Calculated properties

According to r2SCAN, Zr2IrRu3 (space group R-3m) (+1.5% biaxial strain in the (0001) plane, other dimensions held) has an energy relative to the unstrained cell of 12.13 meV/atom and a mean in-plane stress, positive in tension of 7.725 GPa. According to PET-OMat-S (machine-learned potential), UCo2Si2 (space group P4/nmm) has an elastic constant C44 of 68.97 GPa, a Poisson's ratio (Hill average) of 0.333, a longitudinal speed of sound in a polycrystal of 5.125 km/s, a transverse speed of sound in a polycrystal of 2.563 km/s and an elastic Debye temperature of 353.9 K. According to r2SCAN-L, Ru2Pt2Ni5 (space group No. 12) has a density of states within about 0.2 eV of the Fermi level of 1.501 states/eV per atom, a spin polarisation near the Fermi level of -11.19 % and a largest spin moment on one atom of 0.627 μB. According to HSE06, ScZr5 (space group No. 8) (at a pressure of 1 GPa) has a volume of 23.3 Å³ per atom. At the HSE06 level, TaMnAu6 (space group No. 12) shows a formation energy of -0.11 eV per atom. According to HSE03, Ba2Sr4N3H3 (space group C2/m) (+1.5% biaxial strain in the (010) plane) has a theoretical band gap of 2.41 eV. At the OFR2 level, Ta8V3CrIr4 (space group No. 221) (remark: doubtful: it includes the strain energy of another functional's geometry) shows a formation energy of -0.36 eV per atom. At the optB88-vdW level, MgIn2SiO6 (space group R-3) shows a theoretical smallest direct gap of 2.251 eV. At the LDA level, ZrRu2Sn (space group Fm-3m) shows a theoretical band gap of 0.00 eV. At the LDA level, Na2MoF6 (space group No. 162) (-0.75% isotropic strain within the (10-10) plane) shows a density of states within about 0.2 eV of the Fermi level of 0.865 states/eV per atom, a spin polarisation near the Fermi level of 100 % and a largest spin moment on one atom of 1.609 μB. According to PBEsol+D3(BJ), In3AsSb2 (space group P-3m1) (P-3m1 order with 17% unlike pairs) has a density of states within about 0.4 eV of the Fermi level of 0.540 states/eV per atom. According to PET-OMat-S (machine-learned potential), Al2B4As3PSb2 (space group No. 8) (uniaxially strained by -1.5% along [010]) has a volume of 18.1 Å³ per atom.